Calculated properties

ScZrCu$_2$ (No. 99) was studied in DFT-HSE06, where its incompressibility equals 96 GPa.